hybrid DFT (HSE06) gives Sn4Se9 (#164) a computed band gap Eg of 0.00 eV. When RhSb2 (P21/c) is measured, the density is 8.89 g/cm³ (arsenopyrite, 298 K). rev-vdW-DF2 gives rhodium diantimonide (#14) a volumetric mass density of 8.60 g cm⁻³, an energy relative to the most stable decomposition products of -46 meV/atom and a N(EF) of 0.05 per eV per atom. G0W0 from r2SCAN (with r2SCAN's spin-orbit coupling added) predicts that kappa-gallium oxide (#33) has a computed minimum direct band gap (G0W0+SOC) of 4.96 eV and a computed ΔEg (direct minus fundamental, SOC-corrected G0W0) of 0.00 eV. DFT (r2SCAN) predicts that NiCoNbTiSi2 (#26) has a magnetic moment of 0.00 μB/atom.